First-principles data

PET-OMAD-S (machine-learned potential) gives trigonal Al3PAsSb (space group P3m1) a cell volume per atom of 23.9 A^3/atom.
BLYP gives WC-type VN (space group P-6m2) an average Fermi velocity of 2.482 10⁵ m/s.